monoclinic Ag$_2$CdSiSSe$_3$ (Cm, No. 8) was studied in WC, where its hole mass (harmonic mean over directions) equals 0.661 m_e. tetragonal CTe$_2$ (P4$_2$/mnm, No. 136) was studied in rVV10 (remark: doubtful: two programs disagree under rVV10), where its hole mass (harmonic mean over directions) equals 0.887 m_e. K4InBrCl4 (Cm) (-2.4% biaxial strain in the (001) plane) was studied in AM05, where its hole mass (harmonic mean over directions) equals 0.829 m_e. Within DFT-PBEsol, monoclinic ZnCdSn$_4$O$_6$ (zinc cadmium tin oxide) (Pm, No. 6) is found to have a hole mass (harmonic mean over directions) of 1.696 m_e. BaAgAlF6 (P312) (at 1.5 GPa) was studied in DFT (LDA) (remark: doubtful), where its hole mass (harmonic mean over directions) equals 7.487 m_e. tetragonal Cs2PtCl4IBr (I4mm) was studied in BEEF-vdW, where its hole mass (harmonic mean over directions) equals 1.320 m_e. Within HSE06+D3, triclinic C$_{22}$H$_{12}$S$_4$ (P$\bar{1}$, No. 2) (under 3 GPa) (remark: doubtful) is found to have a hole mass (harmonic mean over directions) of 3.217 m_e. monoclinic Zn$_2$Si$_2$P$_3$Sb (C2, No. 5) (same cell size and shape as Zn$_2$Si$_2$P$_3$As) was studied in r2SCAN+D3(BJ)+SOC, where its hole mass (harmonic mean over directions) equals 0.232 m_e. Within GLLB-SC, LiAgIn2Se4 (I-4) (+2% biaxial strain in the (100) plane, other dimensions held) is found to have a hole mass (harmonic mean over directions) of 0.434 m_e. Within DFT (LDA), monoclinic Y$_2$TaNbN$_4$O$_2$ (Pm, No. 6) is found to have a hole mass (harmonic mean over directions) of 0.913 m_e. CdZn3Se3Te (Imm2) was studied in DFT-r2SCAN, where its hole mass (harmonic mean over directions) equals 0.273 m_e and its energy relative to the R3m order equals 2.876 meV/atom. MgCd6ZnS8 (P-42m) (at 1 GPa) was studied in DFT-r2SCAN, where its hole mass (harmonic mean over directions) equals 0.431 m_e.